[r2SCAN meta-GGA] C5H6ClN3O in P21/c: r2SCAN band gap without spin-orbit coupling = 3.62 eV
[r2SCAN meta-GGA] dithallium chromate (Tl2CrO4) in No. 62: r2SCAN band gap without spin-orbit coupling = 2.50 eV
[r2SCAN meta-GGA] K4SnSb2F14 in P-1: r2SCAN band gap without spin-orbit coupling = 4.82 eV
[r2SCAN meta-GGA] MgGa2TiO6 in R3: r2SCAN band gap without spin-orbit coupling = 3.79 eV
[r2SCAN meta-GGA] K5Te3 in No. 87: r2SCAN band gap without spin-orbit coupling = 0.41 eV
[r2SCAN meta-GGA] TlPb2LaSe4 in P2/m: r2SCAN band gap without spin-orbit coupling = 0.99 eV
[r2SCAN meta-GGA] LiAgPbBr4 in No. 74: r2SCAN band gap without spin-orbit coupling = 3.24 eV
[r2SCAN meta-GGA] NaLaSeS in No. 160: r2SCAN band gap without spin-orbit coupling = 2.67 eV
[r2SCAN meta-GGA] KCO2N3 in P21/c: r2SCAN band gap without spin-orbit coupling = 3.72 eV
[r2SCAN meta-GGA] Cd3O2S in No. 9: r2SCAN band gap without spin-orbit coupling = 0.42 eV
[r2SCAN meta-GGA] magnesium monoxide (MgO) in No. 166: r2SCAN band gap without spin-orbit coupling = 4.99 eV; vs measured: MgO (Fm-3m): band gap = 7.7 eV (approximate)
[r2SCAN meta-GGA] ZnTiSb2O6 in P1: r2SCAN band gap without spin-orbit coupling = 2.97 eV
[r2SCAN meta-GGA] BaSn2O3 in No. 52: r2SCAN band gap without spin-orbit coupling = 1.13 eV
[r2SCAN meta-GGA] MgHgTe2 in No. 160: r2SCAN band gap without spin-orbit coupling = 0.65 eV
[r2SCAN meta-GGA] NaCuZrSe2S in No. 12: r2SCAN band gap without spin-orbit coupling = 0.47 eV
[r2SCAN meta-GGA] Rb3AgMo2O8 in No. 164: r2SCAN band gap without spin-orbit coupling = 3.74 eV
[r2SCAN meta-GGA] PbCdF6 in No. 148: r2SCAN band gap without spin-orbit coupling = 3.06 eV
[r2SCAN meta-GGA] BaGe2As2 in No. 105: r2SCAN band gap without spin-orbit coupling = 0.42 eV
[r2SCAN meta-GGA] BaBe2(AsO4)2 in No. 164: r2SCAN band gap without spin-orbit coupling = 4.75 eV
[r2SCAN meta-GGA] Cd(NH3)2F2 in No. 12: r2SCAN band gap without spin-orbit coupling = 4.10 eV
[r2SCAN meta-GGA] LiAcZr2N4 in No. 63: r2SCAN band gap without spin-orbit coupling = 0.38 eV
[r2SCAN meta-GGA] Y(SeO3)F in P-1: r2SCAN band gap without spin-orbit coupling = 4.67 eV
[r2SCAN meta-GGA] C6H4N2O7 in No. 4: r2SCAN band gap without spin-orbit coupling = 2.32 eV
[r2SCAN meta-GGA] Rb2HgPb in Cmcm: r2SCAN band gap without spin-orbit coupling = 0.34 eV